Simulation summary

formula & case & method & remark & result \\
\hline
hydroxylated monoclinic HfO2(001), with 7.6 bridging OH per nm² & gain peak (mostly the antisymmetric C-H stretch of CH3 bonded to Si) in the infrared difference spectrum (after less before, reacting groups only, field normal to the surface, 20 cm-1 line width) of the step O-H* + SiMe3(NMe2) → O-SiMe3* + HNMe2, 1.1 nm² cell & r²SCAN+rVV10 & such values missed their lab check in r2SCAN+rVV10; the product may have lower forms & ν̃_harm 3087 cm⁻¹ \\
otherwise H-saturated Si(111) surface & band of the bend of SiH bonded to three Si (6 modes per cell) at the reacting site after the step SiH2Cl2(g) → SiHCl2* + H* (at two neighbouring top atoms (bare Si and bare Si)), 1.2 nm² per periodic cell & r²SCAN+rVV10 & the product may have lower forms & intensity-weighted band center in the harmonic approximation 629 cm⁻¹; harmonic wavenumber after deuteration (H → D) 469 cm⁻¹ \\